First-principles data

Crystal; Symmetry; System; Theory; min. E_g^dir (G0W0, r2SCAN start) [eV]; Direct QP gap minus fundamental QP gap (G_0W_0 from r2SCAN) [eV]; observed
BiRbCl₂F₂; Cmcm; start: r²SCAN; G₀W₀@r2SCAN; 6.71; 0.38; -
rutile titanium(IV) oxide; P4₂/mnm; start: r²SCAN; G₀W₀@r2SCAN; 3.38; 0.00; smallest direct gap = 3.2 eV (rutile)